First-principles data

We ran HSE06-D3(BJ)//r²SCAN+rVV10 on the reaction Si-O-H* + SiMe3(NMe2) → Si-O-SiMe3* + HNMe2 (next cycle's ligand exchange; following O-H* + SiCl4 → O-SiCl3* + HCl and then O-SiCl3* + H2O → O-SiCl2(OH)* + HCl and then O-SiCl2(OH)* + H2O → O-SiCl(OH)2* + HCl and then O-SiCl(OH)2* + H2O → O-Si(OH)3* + HCl; the grafted Si is bonded to one O of the surface) on α-cristobalite SiO2(101) with 4.9 single silanols per nm² (1.63 nm² cell) and found that its E_LUMO of the reacted slab vs. vacuum (any gas-phase product removed) is -1.39 eV.